PET-OMat-S (machine-learned potential) predicts that Nb8Sn (I4/mmm) has a polycrystalline shear modulus in the Voigt-Reuss-Hill approximation of 30.22 GPa, a VRH Young's modulus of 85.16 GPa, an elastic tensor component C11 of 199.9 GPa, an elastic tensor component C12 of 142.2 GPa, an elastic tensor component C13 of 125.5 GPa and an elastic tensor component C33 of 216.3 GPa. r2SCAN predicts that KNaMnH6 (F-43m) has a polycrystalline shear modulus in the Voigt-Reuss-Hill approximation of 10.34 GPa, a VRH Young's modulus of 26.34 GPa, a Γ-point frequency of the computational cell's topmost phonon branch of 1751 1/cm, a largest single-site spin moment (m_max) of 3.049 Bohr magnetons, a Poisson's ratio (Hill) of 0.273 and a longitudinal acoustic velocity (polycrystalline average) of 4.336 km s⁻¹. PET-OMat-S (machine-learned potential) gives AgBS2 (R3c) (remark: doubtful: it relaxed to a cell whose proportions differ from the given one's by over 8%) a polycrystalline shear modulus in the Voigt-Reuss-Hill approximation of 8.70 GPa, a VRH Young's modulus of 23.67 GPa, an elastic tensor component C11 of 55.28 GPa, an elastic tensor component C12 of 24.15 GPa, an elastic tensor component C13 of 20.73 GPa and an elastic tensor component C33 of 28.29 GPa. SevenNet-0 (machine-learned potential) predicts that Ba6O5F (C2/m) has a polycrystalline shear modulus in the Voigt-Reuss-Hill approximation of 27.21 GPa, a VRH Young's modulus of 70.50 GPa, a Poisson's ratio (Hill) of 0.295, a longitudinal acoustic velocity (polycrystalline average) of 4.077 km s⁻¹, a transverse elastic wave velocity in the polycrystal of 2.196 km s⁻¹ and a Debye temperature derived from elastic moduli of 258.0 K. rVV10 predicts that ZrS2I2 (C2/m) has a polycrystalline shear modulus in the Voigt-Reuss-Hill approximation of 9.96 GPa, a VRH Young's modulus of 25.43 GPa and a Poisson's ratio (Hill) of 0.277. PET-OMAD-S (machine-learned potential) predicts that BaCa4Te2Se3 (Cm) has a polycrystalline shear modulus in the Voigt-Reuss-Hill approximation of 25.59 GPa, a VRH Young's modulus of 63.57 GPa, a Γ-point frequency of the computational cell's topmost phonon branch of 215.8 1/cm, a formation energy referenced to the C2/m phases of BaCa4Te5 and BaCa4Se5 of 18.97 meV/atom, a Poisson's ratio (Hill) of 0.242 and a longitudinal acoustic velocity (polycrystalline average) of 4.120 km s⁻¹. PET-MAD-S 1.6 (machine-learned potential) gives IrRh2Al3 (P4/mmm) a polycrystalline shear modulus in the Voigt-Reuss-Hill approximation of 110.2 GPa, a VRH Young's modulus of 274.9 GPa, an elastic tensor component C11 of 313.5 GPa, an elastic tensor component C12 of 115.1 GPa, an elastic tensor component C13 of 116.6 GPa and an elastic tensor component C33 of 305.3 GPa. MACE-MPA-0 (machine-learned potential) predicts that Co3PtCu8Al2 (Pm) has a polycrystalline shear modulus in the Voigt-Reuss-Hill approximation of 57.56 GPa, a VRH Young's modulus of 152.0 GPa, a Γ-point frequency of the computational cell's topmost phonon branch of 422.3 1/cm, a formation energy referenced to the R3m phases of Pt2Cu4Al and Co2Cu4Al of 6.473 meV/atom, a Poisson's ratio (Hill) of 0.321 and a longitudinal acoustic velocity (polycrystalline average) of 4.958 km s⁻¹. PET-OMAD-S+D3(BJ) (machine-learned potential) predicts that HfZr3S8 (Cm) has a polycrystalline shear modulus in the Voigt-Reuss-Hill approximation of 27.45 GPa, a VRH Young's modulus of 68.88 GPa, a Γ-point frequency of the computational cell's topmost phonon branch of 353.2 1/cm, a formation energy referenced to the P63mc phases of ZrS2 and HfS2 of 0.347 meV/atom and a Poisson's ratio (Hill) of 0.255. SevenNet-l3i5 (machine-learned potential) predicts that SrLaAgIn (F-43m) has a polycrystalline shear modulus in the Voigt-Reuss-Hill approximation of 15.03 GPa, a VRH Young's modulus of 40.06 GPa, an elastic tensor component C11 of 56.41 GPa, an elastic tensor component C12 of 31.67 GPa, an elastic tensor component C44 of 17.12 GPa and a Poisson's ratio (Hill) of 0.333. PET-OMat-S (machine-learned potential) predicts that Rb3TiCl6 (R-3) has a polycrystalline shear modulus in the Voigt-Reuss-Hill approximation of 4.37 GPa, a VRH Young's modulus of 11.89 GPa, an elastic tensor component C11 of 24.53 GPa, an elastic tensor component C12 of 13.48 GPa, an elastic tensor component C13 of 8.39 GPa and an elastic tensor component C33 of 20.25 GPa. PET-OMat-S (machine-learned potential) gives TiNi2Si3 (I4/mmm) a polycrystalline shear modulus in the Voigt-Reuss-Hill approximation of 76.44 GPa, a VRH Young's modulus of 196.3 GPa, a Poisson's ratio (Hill) of 0.284, a longitudinal acoustic velocity (polycrystalline average) of 7.051 km s⁻¹, a transverse elastic wave velocity in the polycrystal of 3.871 km s⁻¹ and a Debye temperature derived from elastic moduli of 539.1 K. Stillinger-Weber (force field) gives Cd2ZnHg3S5Te (P1) a polycrystalline shear modulus in the Voigt-Reuss-Hill approximation of 28.50 GPa, a VRH Young's modulus of 74.48 GPa, a Γ-point frequency of the computational cell's topmost phonon branch of 418.3 1/cm, a formation energy referenced to the P3 phases of Cd2Zn4S5Te and Cd2Hg4S5Te of 1.618 meV/atom, a Poisson's ratio (Hill) of 0.307 and a longitudinal acoustic velocity (polycrystalline average) of 3.991 km s⁻¹. MACE-MPA-0 (machine-learned potential) gives RhPt2Ni5 (I4/mmm) a polycrystalline shear modulus in the Voigt-Reuss-Hill approximation of 96.34 GPa, a VRH Young's modulus of 252.2 GPa, an elastic tensor component C11 of 366.3 GPa, an elastic tensor component C12 of 124.5 GPa, an elastic tensor component C13 of 177.6 GPa and an elastic tensor component C33 of 290.6 GPa. MACE-MPA-0 (machine-learned potential) gives ScInLa2Se6 (Pm) a polycrystalline shear modulus in the Voigt-Reuss-Hill approximation of 15.42 GPa, a VRH Young's modulus of 40.60 GPa, a Γ-point frequency of the computational cell's topmost phonon branch of 255.8 1/cm, a Poisson's ratio (Hill) of 0.316, a longitudinal acoustic velocity (polycrystalline average) of 3.290 km s⁻¹ and a transverse elastic wave velocity in the polycrystal of 1.705 km s⁻¹. PET-OMat-S (machine-learned potential) gives CrSbSe (P213) a polycrystalline shear modulus in the Voigt-Reuss-Hill approximation of 39.28 GPa, a VRH Young's modulus of 99.28 GPa, an elastic tensor component C11 of 136.8 GPa, an elastic tensor component C12 of 36.68 GPa, an elastic tensor component C44 of 33.36 GPa and a Poisson's ratio (Hill) of 0.264.